First-principles data

NaLi₂MoF₆ (R-3) (+3% uniaxial strain along [0001], other dimensions held) was studied in HSE06 hybrid DFT, where its ⟨dNN⟩ equals 1.935 Å and its d_min(F–first shell) equals 1.871 Å.
MgZn₂S₃ (P3m1) (on the lattice of MgCd2S3) was studied in HSE06 hybrid DFT, where its ⟨dNN⟩ equals 2.488 Å and its average distance from the Zn site to its 4 nearest neighbors equals 2.499 Å.
Within r2SCAN meta-GGA, CaCo2SiSb (I4mm) (+2.4% biaxial strain in the (001) plane, other dimensions held) is found to have a ⟨dNN⟩ of 2.488 Å, a d_min(Sb–first shell) of 2.508 Å and a longest Sb–X distance (X = first-shell neighbor) of 2.508 Å.
MgBe5S2Te4 (P3m1) (+3% uniaxial strain along [0001], other dimensions held) was studied in HSE06 hybrid DFT, where its ⟨dNN⟩ equals 2.335 Å, its d_min(Te–first shell) equals 2.414 Å and its longest Te–X distance (X = first-shell neighbor) equals 2.670 Å.
Ge₄S₂SeTe (C2/m) (on the lattice of Sn4S2SeTe) was studied in r2SCAN meta-GGA, where its ⟨dNN⟩ equals 2.586 Å and its average distance from the Ge site to its 6 nearest neighbors equals 3.014 Å.
Within HSE06 hybrid DFT, K2SrCd2S4 (C2/m) (on the lattice of K2SrZn2S4) is found to have a ⟨dNN⟩ of 2.678 Å and an average distance from the Cd site to its 4 nearest neighbors of 2.553 Å.
ZrBiSe (Immm) (on the lattice of ZrSbSe) was studied in r2SCAN meta-GGA, where its ⟨dNN⟩ equals 2.727 Å and its average distance from the Bi site to its 6 nearest neighbors equals 2.978 Å.
Within DFT (PBEsol), wurtzite cadmium selenide (P6₃mc) (-1.5% biaxial strain in the (0001) plane, other dimensions held) is found to have a ⟨dNN⟩ of 2.602 Å, a d_min(Cd–first shell) of 2.602 Å and a longest Cd–X distance (X = first-shell neighbor) of 2.609 Å.